* aluminium monosulfide (space group No. 194): the learned potential PET-MAD, at its own relaxed structure and not DFT's equilibrium volume predicted by a machine-learned interatomic potential 16.31 A^3/atom, MLIP formation energy (MLIP-relaxed structures) -0.572 eV atom⁻¹, formation energy with respect to competing phases, with relaxations and energies from the same ML interatomic potential 466 meV per atom
* Tl2Ga2Te3 (space group R-3m): the learned potential PET-MAD, at its own relaxed structure and not DFT's equilibrium volume predicted by a machine-learned interatomic potential 34.47 A^3/atom, MLIP formation energy (MLIP-relaxed structures) -0.373 eV atom⁻¹, formation energy with respect to competing phases, with relaxations and energies from the same ML interatomic potential 58 meV per atom
* Na2I (space group No. 164): the learned potential PET-MAD, at its own relaxed structure and not DFT's equilibrium volume predicted by a machine-learned interatomic potential 39.09 A^3/atom, MLIP formation energy (MLIP-relaxed structures) -0.833 eV atom⁻¹, formation energy with respect to competing phases, with relaxations and energies from the same ML interatomic potential 160 meV per atom
* LiCa3Ir2Sn3 (space group No. 189): the learned potential PET-MAD, at its own relaxed structure and not DFT's equilibrium volume predicted by a machine-learned interatomic potential 22.61 A^3/atom, MLIP formation energy (MLIP-relaxed structures) -0.553 eV atom⁻¹, formation energy with respect to competing phases, with relaxations and energies from the same ML interatomic potential 106 meV per atom